When monoclinic K2Pb5Cl12 in C2/m is calculated with r2SCAN+rVV10, the formation energy from the elements is -1.56 eV per atom.

We ran r2SCAN+rVV10 on tetragonal Rb4Hg3Cl10 in I4/mmm and found that its closest Hg–Cl contact distance is 2.56 Å and its closest Rb–Cl contact distance is 3.22 Å.

When orthorhombic barium gallate in Cmc2_1 is calculated with r2SCAN meta-GGA, the energy offset between the first and second valence bands is 0.00 eV.

We ran r2SCAN meta-GGA on tetragonal Li2CdZrF8 in I-4 and found that its closest Li–F contact distance is 1.88 Å, its closest Zr–F contact distance is 2.08 Å and its closest Cd–F contact distance is 2.27 Å.